First-principles data

- V₆WPt (space group I4/mmm, tetragonal): GGA-PBEsol lowest optical phonon at the zone centre (negative if imaginary) 145.3 cm⁻¹
- NbV₂Mo₃ (space group C2/m, monoclinic): r²SCAN lowest optical phonon at the zone centre (negative if imaginary) 183.2 cm⁻¹
- Ba₂MgSbO₆ (space group Fm3̄m, cubic): SevenNet-0 (machine-learned potential) lowest optical phonon at the zone centre (negative if imaginary) 98.80 cm⁻¹
- Cs₄TlCl₅ (space group I4, tetragonal), +2.4% uniaxial strain along [100]: GGA-PBEsol lowest optical phonon at the zone centre (negative if imaginary) 32.85 cm⁻¹, mean electronic relative permittivity 2.762, long-wavelength refractive index (mean over directions) 1.662
- La₄N₂S₃ (space group C2/c, monoclinic), -3% uniaxial strain along [010]: r²SCAN lowest optical phonon at the zone centre (negative if imaginary) 68.21 cm⁻¹, mean electronic relative permittivity 6.307, long-wavelength refractive index (mean over directions) 2.511
- NiAgCu3 (space group Imm2), +3% biaxial strain in the (001) plane, other dimensions held: r²SCAN lowest optical phonon at the zone centre (negative if imaginary) 91.68 cm⁻¹
- MgTlSbCl₆ (space group P312, trigonal): GGA-PBEsol lowest optical phonon at the zone centre (negative if imaginary) 28.17 cm⁻¹, mean electronic relative permittivity 3.703, long-wavelength refractive index (mean over directions) 1.924
- CsAlC₂S₆ (space group R3̄, rhombohedral): r²SCAN lowest optical phonon at the zone centre (negative if imaginary) 33.65 cm⁻¹, mean electronic relative permittivity 4.770, long-wavelength refractive index (mean over directions) 2.184
- Mg₂CdHg₄S₇ (space group R3m, rhombohedral), +1.5% biaxial strain in the (0001) plane, other dimensions held: HSE lowest optical phonon at the zone centre (negative if imaginary) 19.29 cm⁻¹
- Al3B2As5 (space group Imm2), on the lattice of Ga3B2As5: r²SCAN lowest optical phonon at the zone centre (negative if imaginary) 82.30 cm⁻¹
- Ca5VO6 (space group C2/m), +2% uniaxial strain along [010], other dimensions held: MACE-MPA-0 (machine-learned potential) (remark: not the ground state) lowest optical phonon at the zone centre (negative if imaginary) 170.4 cm⁻¹
- Ta₂WSiC₄ (space group P3m1, trigonal), +1.6% biaxial strain in the (0001) plane: HSE lowest optical phonon at the zone centre (negative if imaginary) 55.06 cm⁻¹
- Sc2S (space group P-3m1): vdW-DF-cx lowest optical phonon at the zone centre (negative if imaginary) 177.8 cm⁻¹
- ThCdNAs (space group R-3m), +1.5% uniaxial strain along [11-20]: GGA-PBEsol lowest optical phonon at the zone centre (negative if imaginary) 60.61 cm⁻¹
- ScBiSe₃ (space group P2₁/m, monoclinic): r²SCAN lowest optical phonon at the zone centre (negative if imaginary) 35.88 cm⁻¹
- CsKF2 (space group R-3m): r²SCAN lowest optical phonon at the zone centre (negative if imaginary) 75.97 cm⁻¹